DFT results

Sb₂Se₂Te (space group R3̄m, no. 166) was studied in PBE+D3(BJ), where its unit cell dimension a equals 4.109 angstrom, its cell length c equals 28.58 angstrom, its ρ equals 6.306 g cm⁻³, its average nearest-neighbor distance equals 2.880 angstrom, its shortest Sb nearest-neighbour distance equals 2.817 angstrom and its longest Sb–neighbour distance in the first coordination sphere equals 3.133 angstrom. Experimentally, it has a = 4.12, c = 29.5 Å (hexagonal, single crystal, approximate, end of single-phase solid solution range). LiLaSb2 (space group P4/nmm) (-0.75% biaxial strain in the (001) plane) was studied in DFT (PBEsol), where its unit cell dimension a equals 4.309 angstrom, its cell length c equals 10.99 angstrom, its ρ equals 6.337 g cm⁻³, its average nearest-neighbor distance equals 2.967 angstrom, its shortest La nearest-neighbour distance equals 3.250 angstrom and its longest La–neighbour distance in the first coordination sphere equals 3.610 angstrom.